Within LAK on r²SCAN geometries, an O atom (bonded to 2 In and 2 Ga; 2.47 Å from the defect) at an O vacancy holding two H (charge 0; as two H on metals; the missing O was bonded to 3 In and 1 Ga; nearest metals Ga at 2.1 Å, In at 2.2 Å, In at 2.2 Å, In at 2.3 Å and In at 3.6 Å) in amorphous oxide of In and Ga in the atomic ratio 3:1 (remark: such values missed their lab check; a learned potential made the glass) is found to have a NQCC C_Q for ¹⁷O of -3.18 MHz.
An O atom (bonded to 1 In, 1 Ga and 1 Zn; to 1 In, 1 Ga and 2 Zn without the defect; 2.77 Å from the defect) at an O vacancy holding one H (charge +1; as H on metal; the missing O was bonded to 1 In, 2 Ga and 1 Zn; nearest metals Ga at 1.8 Å, In at 2.0 Å, Ga at 2.6 Å, Zn at 3.1 Å and Ga at 3.2 Å) in amorphous In-Ga-Zn-O (In:Ga:Zn = 3:2:1) was studied in HSE06 on r²SCAN geometries (remark: such values missed their lab check; a learned potential made the glass), where its NQCC C_Q for ¹⁷O equals 5.13 MHz.
An O atom (bonded to 2 Ga and 1 Zn; 3.37 Å from the defect) at an O vacancy holding one H (charge -1; as H on metal; the missing O was bonded to 2 Ga and 1 Zn; nearest metals Ga at 1.4 Å, Ga at 2.1 Å, Zn at 2.6 Å, Ga at 2.9 Å and Ga at 3.1 Å) in amorphous In-Ga-Zn-O (In:Ga:Zn = 1:2:1) was studied in LAK on r²SCAN geometries (remark: such values missed their lab check; a learned potential made the glass; it may ionize in a larger cell; metals trap two of the electrons, and in HSE06 such forms are almost never as stable as charge +1), where its NQCC C_Q for ¹⁷O equals 5.14 MHz.
An O atom (bonded to 2 In and 1 Ga at 1.83 to 2.13 Å) in amorphous In-Ga-Zn-O (In:Ga:Zn = 2:3:1) (pristine, quenched model 6) was studied in DFT-r2SCAN (remark: such values missed their lab check; a learned potential made the glass), where its NQCC C_Q for ¹⁷O equals 4.98 MHz and its η_Q equals 0.32.
Within HSE06 on r²SCAN geometries, an O atom (neighbours Ga at 1.89 Å (which has 5 O), Ga at 1.97 Å (5 O), Zn at 2.03 Å (4 O), In at 2.29 Å (5 O); 3.65 Å from the defect) at interstitial H (charge -1; as H on metal; nearest metals Ga at 1.8 Å, In at 1.9 Å, Ga at 2.2 Å, Ga at 3.2 Å and Ga at 3.3 Å) in amorphous In-Ga-Zn-O (In:Ga:Zn = 1:4:1) (remark: such values missed their lab check; a learned potential made the glass; usually not the lowest form at this charge; includes a lasting rearrangement of the glass) is found to have a NQCC C_Q for ¹⁷O of 2.91 MHz and a η_Q of 0.47.
An O atom (bonded to 2 In and 2 Zn; 3.91 Å from the defect) at interstitial H (charge +1; as a hydroxyl; nearest metals Zn at 2.4 Å, In at 2.6 Å, In at 2.8 Å, In at 2.9 Å and In at 3.0 Å) in amorphous oxide of In and Zn in the atomic ratio 2:1 was studied in HSE06 on r²SCAN geometries (remark: such values missed their lab check; a learned potential made the glass; the structure isn't a minimum in HSE06), where its NQCC C_Q for ¹⁷O equals 2.41 MHz.
Within HSE06 on r²SCAN geometries, an O atom (bonded to 2 In and 1 Ga; 2.67 Å from the defect) at an O vacancy (charge +2; the missing O was bonded to 2 In and 2 Ga; nearest metals Ga at 2.3 Å, In at 2.4 Å, Ga at 2.4 Å, In at 2.4 Å and Ga at 3.3 Å) in amorphous oxide of In and Ga in the atomic ratio 1:2 (remark: such values missed their lab check; a learned potential made the glass) is found to have a NQCC C_Q for ¹⁷O of 4.41 MHz.
Within DFT-r2SCAN, an O atom (bonded to 3 Ga; 2.63 Å from the defect) at an O vacancy holding one H (charge -1; as H on metal; the missing O was bonded to 2 Ga and 1 Zn; nearest metals Ga at 1.2 Å, Ga at 1.7 Å, Zn at 2.7 Å, Ga at 3.5 Å and Zn at 3.6 Å) in amorphous oxide of Ga and Zn in the atomic ratio 1:1 (remark: such values missed their lab check; a learned potential made the glass; metals trap two of the electrons) is found to have a NQCC C_Q for ¹⁷O of 5.27 MHz and a η_Q of 0.04.
An O atom (bonded to 3 Ga; 3.74 Å from the defect) at an O vacancy holding two H (charge +2; as one H on metal and a hydroxyl; the missing O was bonded to 1 In and 2 Ga; nearest metals Ga at 1.8 Å, Ga at 1.9 Å, In at 2.5 Å, Ga at 3.2 Å and Ga at 3.6 Å) in amorphous oxide of In and Ga in the atomic ratio 1:5 was studied in HSE06 on r²SCAN geometries (remark: such values missed their lab check; a learned potential made the glass), where its NQCC C_Q for ¹⁷O equals 5.83 MHz.
Within HSE06 on r²SCAN geometries, an O atom (bonded to 2 Ga and 1 Zn; 2.78 Å from the defect) at an O vacancy holding two H (charge +2; as one H on metal and a hydroxyl; the missing O was bonded to 2 Ga and 2 Zn; nearest metals Ga at 1.7 Å, Ga at 2.3 Å, Zn at 2.4 Å, Zn at 2.5 Å and Ga at 3.5 Å) in amorphous oxide of Ga and Zn in the atomic ratio 2:1 (remark: such values missed their lab check; a learned potential made the glass) is found to have a NQCC C_Q for ¹⁷O of 4.82 MHz.
An O atom (bonded to 1 In, 1 Ga and 1 Zn; 3.73 Å from the defect) at two interstitial H from a split H2 (charge 0; as one H on metal and a hydroxyl; the metals nearest to either H are Zn at 1.9 Å, In at 1.9 Å, Ga at 2.4 Å, In at 2.5 Å and Zn at 3.2 Å) in low-density a-InGaZnO4 (ρ = 4.75 g/cm³) was studied in DFT-r2SCAN (remark: such values missed their lab check; a learned potential made the glass), where its NQCC C_Q for ¹⁷O equals 4.52 MHz and its η_Q equals 0.78.
An O atom (bonded to 4 In; 2.84 Å from the defect) at an O vacancy (charge +2; the missing O was bonded to 3 In and 1 Ga; nearest metals Ga at 2.0 Å, In at 2.3 Å, In at 2.4 Å, In at 2.9 Å and In at 3.5 Å) in amorphous In-Ga-Zn-O (In:Ga:Zn = 10:1:1) was studied in DFT-r2SCAN (remark: such values missed their lab check; a learned potential made the glass; includes a lasting rearrangement of the glass), where its NQCC C_Q for ¹⁷O equals 1.71 MHz and its η_Q equals 0.43.